Simulation summary

## Cd3Zn3SeSTe4 (P1), 2 + 2 superlattice
DFT-PBEsol results
remark: doubtful: the gap is so narrow that the bands may be inverted
hole mass (harmonic mean over directions): 0.147 m_e

## Zr$_8$Cu$_2$AsP (P4/m, tetragonal), 2/2 superlattice
DFT-r2SCAN results
volume: 19 Å³ per atom

## A15 V$_3$Sn
r2SCAN+rVV10 results
formation energy: -0.1 eV per atom
experiment: formation enthalpy = -66.9 kJ/mol (cubic, 298 K)

## Sc$_2$Co$_3$Ir$_3$B$_4$ (P6/mmm, hexagonal), 1/1 superlattice
PET-OMat-S (machine-learned potential) results
elastic constant C44: 134.4 GPa
Poisson's ratio (Hill average): 0.293
longitudinal speed of sound in a polycrystal: 6.036 km/s
transverse speed of sound in a polycrystal: 3.267 km/s
elastic Debye temperature: 476.7 K

## MgZnC (P4/nmm, tetragonal), 3/3 superlattice
PET-OMat-S (machine-learned potential) results
volume: 13 Å³ per atom

## Rb2CuAuC4 (P4/mmm), 3 + 3 superlattice
DFT-r2SCAN results
median energy of the optical transitions: 4.895 eV

## TiVB$_2$ (Pmc2$_1$, orthorhombic), 2/2 superlattice
TPSS results
remark: doubtful: it includes the strain energy of another functional's geometry
formation energy: -0.9 eV per atom

## SrH2S2, sheet, two layers, turned 180°, H over H
DFT (LDA) results
calculated smallest direct gap: 3.429 eV

## VCrB2 (C2/m), 4 + 4 superlattice
DFT-r2SCAN results
formation energy: -0.6 eV per atom

## TiNbCu$_4$Al$_2$ (P4/mmm, tetragonal), 1/1 superlattice
MACE-MPA-0 (machine-learned potential) results
shear modulus (Hill average): 57.11 GPa
Young's modulus (Hill average): 150.6 GPa
elastic constant C11: 178.2 GPa
elastic constant C12: 103.1 GPa
elastic constant C13: 124.9 GPa
elastic constant C33: 184.2 GPa

## TiSnS$_4$ (C2/m, monoclinic)
rev-vdW-DF2 results
formation energy: -0.9 eV per atom

## Al$_2$SeSBrCl (Pm, monoclinic), 2/2 superlattice
HSE06+D3 results
median energy of the optical transitions: 8.652 eV

## RbAlS2 (Ama2)
DFT-r2SCAN results
calculated band gap: 3.8 eV

## Co$_2$AsTe$_2$, 2D form, bilayer, 180° twist, Te on top of Te
rVV10 results
work function: 4.7 eV

## Ta2SiGe3 (Amm2)
DFT-HSE06 results
density of states within about 0.4 eV of the Fermi level: 0.226 states/eV per atom

## Zr$_2$Rh (I4/mmm, tetragonal)
DFT (LDA) results
density of states within about 0.4 eV of the Fermi level: 0.850 states/eV per atom